Task: estimate the EV93 result for the GeHfO3 (11-20) surface (space group R3m, no. 160) (8.6 Å slab).
Answer: ionization potential 5.49 eV

Task: estimate the DFT (r2SCAN) result for the Al2PAs (11-20) surface (space group P-6m2, no. 187) (5.5 Å slab).
Answer: ionization potential 5.66 eV

Q: What does DFT-PBEsol give for the Cs2Cd2SPo2 (010) surface (space group C2/m, no. 12) (4.7 Å slab)?
A: The ionization potential is 4.60 eV.

Task: estimate the r2SCAN+D4 result for the point defect V_Cl^{0} (next to 3 Cd) in a sheet of MgCd2Cl6 (cell size N_atoms = 27) (remark: doubtful).
Answer: ionization potential 5.59 eV

Q: What does r2SCAN+SOC give for the BaZrP2 (11-20) surface (space group R-3m, no. 166) (3.9 Å slab)?
A: The ionization potential is 3.94 eV.

Q: What does DFT (LDA) give for a sheet of Ga2TeS (space group P-3m1, no. 164) (4-layer)?
A: The ionization potential is 5.56 eV.

Task: estimate the DFT (r2SCAN) result for the In2B2PAs3 (010) surface (space group Cm, no. 8) (7.5 Å slab).
Answer: ionization potential 4.51 eV

Q: What does DFT-PBEsol give for a sheet of Sn3S2Se4?
A: The ionization potential is 6.05 eV.

Task: estimate the HSEsol result for the GaAl2AsSb2 (010) surface (space group Cm, no. 8) (8.5 Å slab).
Answer: ionization potential 5.35 eV

Task: estimate the HISS+SOC result for the BaCaAs2 (11-20) surface (space group P-6m2, no. 187) (9.4 Å slab).
Answer: ionization potential 2.89 eV

Task: estimate the hybrid DFT (HSE06) result for the (010) surface of Mg2Cd2HgS5 (space group Cm) (4.1 Å film).
Answer: ionization potential 6.79 eV

Task: estimate the DFT-PBEsol result for the FrLiZnPo2 (100) surface (space group I-4m2, no. 119) (6.8 Å slab).
Answer: ionization potential 3.86 eV